First-principles data

hexagonal Hf4AlN3 (P6_3/mmc) | PBEsol | lattice constant a: 3.165 Å | lattice constant c: 24.59 Å